DFT results

Formula & Symmetry & Method & Calculated band gap [eV] & observed \\
\hline
orthorhombic Sn3Se4 & Pbam & DFT-HSE06 & 0.5 & - \\
orthorhombic BaCaGa4O8 & Imm2 & DD-r2SCANH with spin-orbit coupling & 6.4 & - \\
rhombohedral BaGa2As2O7 & R32 & DFT-HSE06 & 5.4 & - \\
rhombohedral MgSbO3 & R3 & DFT-r2SCAN & 2.4 & - \\
orthorhombic MgNi2O3 & Immm & DFT-r2SCAN & 2.7 & - \\
CeOBr2 & P63/mmc & HSE06+D3 & 2.0 & - \\
cubic ruthenium diselenide & - & DFT-HSE06 & 1.3 & optical gap = 1.0 eV (pyrite, polycrystal) \\
triclinic HfSe2S & P-1 & rev-vdW-DF2 & 0.4 & - \\
rhombohedral CNI & R3m & HSE06+D3 & 5.6 & - \\
rhombohedral Sb2TeS2 & R3m & DFT-HSE06 & 0.9 & - \\
tetragonal CsMgP & P4/nmm & HSEsol & 1.9 & - \\
orthorhombic tin monoxide & Pca21 & DFT-HSE06 & 2.3 & SnO (P4/nmm): band gap = 0.7 eV (indirect, approximate) \\
1T-titanium disulfide & P-3m1 & r2SCAN+rVV10 & 0.1 & band gap = 0.17 eV (1T) \\
rhombohedral LuZnGaO4 & R3m & r2SCANh & 3.8 & - \\
rhombohedral Sr2Rh3Zn & R-3m & DFT-r2SCAN & 0.0 & - \\
tetragonal Sr4As2O & I4/mmm & r2SCANh & 2.0 & - \\